Simulation summary

With phonons alone in r²SCAN, at 300 K, we obtain for Sc5SbSe4 in Immm a mean free path of electrons at 300 K in r2SCAN of 2.5 nm.

With phonons alone in r²SCAN, at 300 K, we obtain for TmRu2Ge2 (thulium ruthenium germanide) in I4/mmm a mean free path of electrons at 300 K in r2SCAN of 6.7 nm.

With phonons alone in r²SCAN, at 300 K, we obtain for zirconium tin carbide MAX phase a mean free path of electrons at 300 K in r2SCAN of 9.2 nm.

With phonons alone in r²SCAN, at 300 K, we obtain for In3Se4 in R-3m a mean free path of electrons at 300 K in r2SCAN of 5.1 nm.

With phonons alone in r²SCAN, at 300 K, we obtain for Sc3SiSe2 in Immm a mean free path of electrons at 300 K in r2SCAN of 10.5 nm.

Calculations on Tm4Ir7Ge6 (thulium iridium germanide) in Im-3m with phonons alone in r²SCAN, at 300 K yield a mean free path of electrons at 300 K in r2SCAN of 7.9 nm.

With phonons alone in r²SCAN, at 300 K, we obtain for MgAg2Zn in Fm-3m a mean free path of electrons at 300 K in r2SCAN of 19.2 nm.

Calculations on intermetallic Mg2Cd5In5 in C2/m with phonons alone in r²SCAN, at 300 K yield a mean free path of electrons at 300 K in r2SCAN of 8.2 nm.